Sn2GeSi3N8 in Pm, no. 6, -3% isotropic strain within the (001) plane by PBEsol (remark: doubtful) -> harmonic mean of the directional hole effective masses 2.151 m_e
CuGaI4 in I-4, +0.75% biaxial strain in the (001) plane by GLLB-SC -> harmonic mean of the directional hole effective masses 0.682 m_e